First-principles data

We ran LDA on an ultrathin sheet of SSe3SnTi in Pm, no. 6 (thickness of 2 layers) and found that its electronic density of states near the Fermi level (within about 0.2 eV) is 0.245 states/eV per atom.

We ran r2SCAN+SOC on a neutral Pd-on-Ga antisite in Pd4GaAl3 in R3 (32-atom cell, from the pure elements) (remark: doubtful: it includes the strain energy of another functional's geometry) and found that its E_form is 1.3 eV.

When a (001) film of NiGaO3 (about 9 Å thick ({0001} on the underlying hexagonal axes), with Sc for the outermost Ga) is calculated with r²SCAN, the net magnetization is 0.2 μB per atom.

We ran PBEsol on Pb3SeTe2(010) in C2/c, no. 15 (film thickness 20.2 Å) and found that its calculated minimum direct energy gap is 0.447 eV.

When AlAuTi in Cmcm, no. 63 is calculated with SG4 (remark: doubtful: the average over energy may be far from the value at the Fermi level itself, and can even change the other way), the electronic density of states near the Fermi level (within about 0.4 eV) is 0.835 states/eV per atom.

We ran PET-OMat-S (machine-learned potential) on Mg on the Ga site (next to 4 N) in AsGa3N2 in P6_3mc, no. 186 (substituted fraction x = 1/24) and found that its energy of substitution is -1.7 eV.

We ran r²SCAN on Ge4Ni3PtSr2 in C222, no. 21 and found that its a is 5.929 Å, its lattice constant b is 5.974 Å and its c is 10.02 Å.

We ran PBEsol on Y on the Ba site in BaF5La in C2/c, no. 15 (substituted fraction x = 1/6) and found that its total magnetic moment per cell is 1 μ_B and its largest atomic spin magnetic moment is 0.098 μ_B.

We ran rVV10 on Br on the Se site (site 6 of 6) in HfPtSe6Zr in P3m1, no. 156 (substituted fraction x = 1/24) and found that its energy of substitution is 0.3 eV.

When GeO8SrV2 in C2/m, no. 12 is calculated with TPSS, the directionally averaged hole effective mass (harmonic mean) is 1.891 m₀.

We ran HSE06 on Al2NiRh in Fm-3m, no. 225 and found that its calculated band gap is 0.0 eV.

We ran HSE06 on Pb4Se5Sn(100) in Immm, no. 71 (film thickness 4.3 Å) and found that its electron affinity χ is 3.1 eV.

When vanadium on the Pd site in AlPd in P2_13, no. 198 (12.5% V substitution) is calculated with optB88-vdW, the electronic density of states near the Fermi level (within about 0.4 eV) is 0.381 states/eV per atom, the spin polarization around the Fermi energy is 14.92 %, the total magnetic moment per cell is 3.011 μ_B and the largest atomic spin magnetic moment is 2.168 μ_B.

We ran HSE06 on Cu7PdPt4 in P-3m1, no. 164 and found that its bulk modulus B is 181 GPa.

We ran r²SCAN on AsP5S2Sc8 in Immm, no. 71 and found that its mean nearest-neighbour (NN) distance of phosphorus for a coordination number of 6 is 2.650 Å.

We ran BEEF-vdW on Pb substituting for Sn in BaAu2Sn in P63/mmc (1 in 8) and found that its electronic density of states near the Fermi level (within about 0.4 eV) is 0.502 states/eV per atom.

We ran SCAN on Ca4MgS2Te3 in Imm2, no. 44 (remark: doubtful: it includes the strain energy of another functional's geometry) and found that its formation energy per atom is -1.8 eV/atom.

We ran r²SCAN on Mo on the Si site in Mg2SiO4 (magnesium orthosilicate) in Cmc2_1, no. 36 (substituted fraction x = 1/6) and found that its total magnetic moment per cell is 2 μ_B.

When HgPPd5 in P4/mmm, no. 123 is calculated with MS0, the electronic density of states near the Fermi level (within about 0.4 eV) is 0.449 states/eV per atom.

When HfMgPd2 in P6_3/mmc, no. 194 is calculated with HSE06, the electronic density of states near the Fermi level (within about 0.4 eV) is 0.493 states/eV per atom.

When HgNa4P2(11-20) in R-3m, no. 166 (film thickness 5.0 Å) is calculated with HSE06@PBE, the ionization energy is 3.3 eV.

We ran PBEsol on C4HfMoTi2 in C2/m, no. 12 and found that its formation energy per atom is -0.7 eV/atom.

When Ag2PdY3 in P-3m1, no. 164 is calculated with HISS, the electronic density of states near the Fermi level (within about 0.4 eV) is 0.541 states/eV per atom.

When O on the N site (site 2 of 3) in wurtzite-derived MoN4Zn3 (substituted fraction x = 1/16) is calculated with SCAN0, the calculated widest gap in the density of states around EF is 2.067 eV, the total magnetic moment per cell is 1 μ_B and the largest atomic spin magnetic moment is 0.779 μ_B.